Computed values

compound  symmetry  method  cell length a [angstrom]  b-axis lattice constant [angstrom]  unit-cell parameter c [angstrom]
As3Ga8P3Sb2  Amm2, no. 38  PBEsol  4.026  8.056  22.67